First-principles data

With r2SCAN+rVV10, we obtain for a cubic MgAu(100)/orthorhombic LaOS(111) junction (remark: this method failed a lab check: work of separation) a work per unit area to separate the interface into two free surfaces of 1.69 J m-2. With r2SCAN+rVV10, we obtain for a hexagonal MnBi(10-11)/hexagonal Ru(10-10) junction a work per unit area to separate the interface into two free surfaces of 3.66 J m-2, a closest atomic contact across the interface of 2.42 angstrom and a V<sub>CPD</sub> of -1.35 eV. With a dielectric-dependent hybrid with spin–orbit coupling, we obtain for the Pb<sub>0.5</sub>Ba<sub>0.5</sub>SnO<sub>3</sub>/YInO<sub>3</sub> heterojunction, coherently strained to (001)-oriented KTa<sub>0.75</sub>Nb<sub>0.25</sub>O<sub>3</sub> a valence band offset (Pb0.5Ba0.5SnO3 relative to YInO3) of -0.0275 eV, a computed energy gap of Pb0.5Ba0.5SnO3 of 3.16 eV and a computed energy gap of YInO<sub>3</sub> of 4.83 eV. With r2SCAN+rVV10 with HSE06 band edges, we obtain for the rhombohedral NaTlO<sub>2</sub>(10-14)/hexagonal WSe<sub>2</sub>(0001) interface a valence band offset (NaTlO<sub>2</sub> relative to WSe<sub>2</sub>) of -0.988 eV and a conduction band offset (NaTlO<sub>2</sub> relative to WSe<sub>2</sub>) of -0.577 eV. With r2SCAN+rVV10, we obtain for the SrPd2(100)/RbLaS2(10-14) interface (remark: this method failed a lab check: work of separation) a work per unit area to separate the interface into two free surfaces of 0.968 J m-2. With r2SCAN+rVV10 with HSE06 band edges, we obtain for the hexagonal YSF(0001)/cubic InP(111)B interface a valence band offset (YSF relative to InP) of -1.90 eV and a conduction band offset (YSF relative to InP) of 0.250 eV. Calculations on hexagonal Ta<sub>4</sub>AlC<sub>3</sub>(0001) deposited on rhombohedral AlF<sub>3</sub>(0001) with r2SCAN+rVV10 with HSE06 band edges (remark: this method failed a lab check: a barrier's change between two metals on one substrate) yield an n-type barrier height of 2.77 eV and a p-type barrier height of 7.98 eV. Calculations on ScTi<sub>3</sub>N<sub>4</sub> (space group Cmmm, no. 65) with r2SCAN yield a shear modulus of elasticity of 194 GPa and an E-modulus of 471 GPa. With r2SCAN+rVV10, we obtain for monolayer SnSe on Bi(0001) an unrelaxed work of separation W<sub>sep</sub> of 0.384 J m-2, an equilibrium interlayer distance d<sub>eq</sub> of 3.16 angstrom, a work function Φ of the contact of 4.06 eV and a vacuum level shift on adding the 2D layer of 0.0696 eV. Calculations on a D0a Cu<sub>3</sub>Al(001)/tetragonal AgLaOS(001) junction, fit 2 with r2SCAN+rVV10 yield a closest atomic contact across the interface of 2.27 angstrom and a dipole-induced potential shift at the interface of -0.0239 eV. With r2SCAN+rVV10, we obtain for a monoclinic BaBiO<sub>3</sub>(10-1)/rhombohedral RbErS<sub>2</sub>(10-14) junction, fit 2 a work per unit area to separate the interface into two free surfaces of 0.812 J m-2, a closest atomic contact across the interface of 1.66 angstrom and a dipole-induced potential shift at the interface of 0.194 eV. With r2SCAN+rVV10, we obtain for an orthorhombic YGe(111)/orthorhombic NbB(111) junction a work per unit area to separate the interface into two free surfaces of 2.87 J m-2, a closest atomic contact across the interface of 2.13 angstrom and a V<sub>CPD</sub> of -0.485 eV. With r2SCAN+rVV10 with HSE06 band edges, we obtain for hexagonal La(0001) deposited on orthorhombic CaSO<sub>4</sub>(001) (remark: this method failed a lab check: a barrier's change between two metals on one substrate) an n-type barrier height of 2.05 eV and a p-type barrier height of 6.17 eV. Calculations on La<sub>2</sub>SnSe (space group R-3m, no. 166) with r2SCAN+rVV10 yield a mean atomic volume of 32 Å³/atom. Calculations on cubic LaS(100) deposited on layered hexagonal MgMoN<sub>2</sub>(0001), fit 3 with r2SCAN+rVV10 with HSE06 band edges (remark: this method failed a lab check: a barrier's change between two metals on one substrate) yield an n-type barrier height of 1.32 eV and a p-type barrier height of -0.0380 eV. With r2SCAN+rVV10 with HSE06 band edges, we obtain for Fm-3m Ag(111) on R-3c NdAlO3(11-20) (remark: this method failed a lab check: a barrier's change between two metals on one substrate; 4f levels left out) an n-type barrier height of 1.75 eV and a p-type barrier height of 3.93 eV. Calculations on a monoclinic ScNbO<sub>4</sub>(010)/zircon-type NbBO<sub>4</sub>(110) junction with r2SCAN+rVV10 yield a work per unit area to separate the interface into two free surfaces of 1.08 J m-2 and a closest atomic contact across the interface of 2.04 angstrom. Calculations on La<sub>2</sub>HgO<sub>4</sub> (space group Pnma, no. 62) with a fit to the RPA's screening (on r2SCAN's bands) yield a range-separation parameter of 1.32 Å⁻¹. Calculations on Cm ScAl3N4(010) [wurtzite (11-20)] on F-43m SiGe(110) with r2SCAN+rVV10 yield a work per unit area to separate the interface into two free surfaces of 2.16 J m-2, a closest atomic contact across the interface of 1.75 angstrom and a dipole-induced potential shift at the interface of -1.98 eV. With r2SCAN+rVV10, we obtain for a β-BaO<sub>2</sub>H<sub>2</sub>(10-1)/tetragonal BaTiO<sub>3</sub>(210) junction a work per unit area to separate the interface into two free surfaces of 1.38 J m-2, a closest atomic contact across the interface of 1.95 angstrom and a dipole-induced potential shift at the interface of -1.27 eV. With r2SCAN+rVV10, we obtain for a hexagonal MoP(10-10)/ferroelectric orthorhombic HfO<sub>2</sub>(100) junction a closest atomic contact across the interface of 1.66 angstrom and a dipole-induced potential shift at the interface of 0.805 eV. With r2SCAN+rVV10 with HSE06 band edges, we obtain for CaF2-type NiSi<sub>2</sub>(110) deposited on cubic Ag<sub>2</sub>O(110) (remark: this method failed a lab check: a barrier's change between two metals on one substrate) an n-type barrier height of 0.270 eV and a p-type barrier height of 0.761 eV. With r2SCAN+rVV10, we obtain for P21/c Co2Al9(001) on Fdd2 Ba3P4(110) a closest atomic contact across the interface of 2.18 angstrom. With r2SCAN+rVV10 with HSE06 band edges, we obtain for the cubic LaN(100)/cubic LaAlO<sub>3</sub>(100) interface a valence band offset (LaN relative to LaAlO<sub>3</sub>) of 2.61 eV and a conduction band offset (LaN relative to LaAlO<sub>3</sub>) of -1.62 eV.